First-principles data

Q: What does r2SCAN give for an O atom (bonded to 2 Ga and 2 Zn; 3.81 Å from the defect) at an O vacancy (charge 0; the missing O was bonded to 2 In, 1 Ga and 1 Zn; nearest metals In at 1.8 Å, In at 1.9 Å, Ga at 2.2 Å, Zn at 2.5 Å and Ga at 3.6 Å) in amorphous In-Ga-Zn-O (In:Ga:Zn = 1:3:2) (remark: not checked against measurements; a learned potential made the glass; with the core hole its sign may differ)?
A: The initial-state O 1s core-level binding energy shift relative to the O average in the defect-free film is 0.51 eV and the O 1s binding energy shift in the initial-state approximation, relative to the same atom without the defect is 0.23 eV.

Q: What does r2SCAN give for an O atom (bonded to 2 In and 2 Ga; to 1 In and 2 Ga without the defect; 3.30 Å from the defect) at interstitial H (charge -1; as H on metal; nearest metals In at 1.7 Å, Ga at 2.5 Å, Ga at 2.6 Å, Ga at 3.3 Å and Ga at 3.3 Å) in amorphous In-Ga-Zn-O (In:Ga:Zn = 2:2:1) (remark: not checked against measurements; a learned potential made the glass; the structure isn't a minimum in HSE06; usually not the lowest form at this charge; without the cell's charged background, about 0.2 eV higher per unit of positive charge; with the core hole its sign may differ)?
A: The initial-state O 1s core-level binding energy shift relative to the O average in the defect-free film is 0.37 eV and the O 1s binding energy shift in the initial-state approximation, relative to the same atom without the defect is -0.12 eV.

Q: What does r2SCAN give for an O atom (bonded to 2 Ga and 1 Zn; 3.70 Å from the defect) at interstitial H (charge -1; as a hydroxyl; nearest metals Ga at 2.4 Å, Zn at 2.6 Å, In at 2.6 Å, Ga at 3.0 Å and Ga at 3.1 Å) in amorphous InGaZnO4 of low density (4.75 g/cm³) (remark: not checked against measurements; a learned potential made the glass; metals trap two of the electrons, and in HSE06 such forms are almost never as stable as charge +1; includes a lasting rearrangement of the glass; without the cell's charged background, about 0.2 eV higher per unit of positive charge; with the core hole its sign may differ)?
A: The initial-state O 1s core-level binding energy shift relative to the O average in the defect-free film is 0.18 eV and the O 1s binding energy shift in the initial-state approximation, relative to the same atom without the defect is 0.45 eV.

Task: estimate the r2SCAN result for an O atom (bonded to 1 In and 3 Zn; 2.70 Å from the defect) at an O vacancy holding one H (charge -1; as H on metal; the missing O was bonded to 1 In and 3 Zn; nearest metals Zn at 1.5 Å, Zn at 1.8 Å, In at 2.0 Å, Zn at 2.5 Å and Zn at 3.1 Å) in amorphous indium-zinc oxide (1:3 In:Zn) (remark: not checked against measurements; a learned potential made the glass; it may ionize in a larger cell; metals trap two of the electrons, and in HSE06 such forms are almost never as stable as charge +1; without the cell's charged background, about 0.2 eV higher per unit of positive charge; with the core hole its sign may differ).
Answer: initial-state O 1s core-level binding energy shift relative to the O average in the defect-free film 0.20 eV and O 1s binding energy shift in the initial-state approximation, relative to the same atom without the defect 0.01 eV